trigonal Al2AsInP2 (P3m1, trigonal) was studied in SevenNet-0 (machine-learned potential), where its energy of formation equals -0.44 eV per atom.
Within r2SCAN+D3(BJ)-ATM, cubic iridium oxide(110) (Pa-3, cubic) (6.9-Å-thick slab) is found to have a density of states within about 0.2 eV of the Fermi level of 0.613 states/eV per atom.
Substitutional Sn on the Al site in hexagonal AlAu2Mg (P63/mmc, hexagonal) (substitution level 1/8) was studied in DFT-PBEsol (remark: doubtful: it includes the strain energy of another functional's geometry), where its substitution energy equals 0.84 eV.
Within DFT (LDA), SeS2 (C2) is found to have a volume of 21.2 Å³ per atom.
Within GFN1-xTB (tight binding), a sheet of B3PN2 (remark: doubtful: the cell and its end members may not have kept one structure) is found to have an energy of mixing from BN and BP as such sheets of 220.5 meV/atom.
Within PW91, a neutral As interstitial in InAlPAs (R3m) (28-atom cell, from the pure elements) (remark: doubtful: it includes the strain energy of another functional's geometry) is found to have a defect formation energy of 3.45 eV.
orthorhombic CN2NbTa2 (Amm2, orthorhombic) was studied in DFT-PBEsol, where its lattice constant a equals 2.905 Å, its lattice constant b equals 9.149 Å and its lattice constant c equals 5.177 Å.
Within PBE+D3(BJ), a freestanding sheet of monoclinic NbS3SeW (Cm, monoclinic) (1 layer thick) is found to have a cleavage energy of 0.54 J/m².
Within DFT-PBEsol, substitutional Cs on the K site in tetragonal ordered K0.5Na0.5MgF3 (P4/mmm, tetragonal) (substitution level 1/4) is found to have a substitution energy of 0.54 eV.
Within DFT-r2SCAN, the (100) surface of α-cristobalite SiO2 (P41212) (10.1 Å film) is found to have a mean distance to the nearest neighbour of 1.575 Å, a distance between the film's outermost nuclei of 8.693 Å and a shortest distance between two atoms of 1.524 Å.
Within DFT-PBEsol, a freestanding sheet of Bi3Ge2Sb3Se12Sn is found to have a density of states within about 0.4 eV of the Fermi level of 0.157 states/eV per atom.
Within DFT-PBE, Sb substituting for Nb in NbMoCN (P3m1) (1 in 9) is found to have a substitution energy of 5.43 eV.